Simulation summary

The (110) surface of Cd3AsCl3 (Pnma) was studied in r²SCAN+rVV10, where its surface energy per unit area equals 0.44 J/m2. Sr3Zr2O7(011) surface (Cmcm, orthorhombic) was studied in r²SCAN, where its surface energy per unit area equals 1.13 J/m2.